Task: estimate the HSE12s result for Al substituting for Pt (next to 3 Pt and 3 Te) in mitrofanovite Pt3Te4 in R-3m (1 in 12).
Answer: DOS near EF (about ±0.4 eV) 0.289 states/eV per atom

Q: What does DFT-r2SCAN give for SSnTe in R3m?
A: The DOS near EF (about ±0.4 eV) is 0.231 states/eV per atom.

Task: estimate the DFT-r2SCAN result for Sn substituting for In (next to 6 Ag and 2 In) in Sr3Ag8In3 in C2/m (1 in 6).
Answer: DOS near EF (about ±0.4 eV) 0.432 states/eV per atom

Task: estimate the r2SCAN+rVV10 result for an In-on-Ge substitution (InGe) in Co4Fe3Ge2 in P-3m1 (1-in-8 replacement).
Answer: DOS near EF (about ±0.4 eV) 0.382 states/eV per atom, spin polarization around the Fermi energy -21.58 %, net μ_spin per cell 58.93 μB and largest atomic spin magnetic moment 3.108 μB